Calculated properties

[BEEF-vdW against the same mixture] C1 Co3 Sc1 [Pm-3m, #221], compare: mixture: formation energy from competing phases (BEEF-vdW) = -5 meV per atom
[r²SCAN+U] Sr3Fe2TeO9 [P-3m1]: magnetic moment = 0.00 Bohr magnetons per atom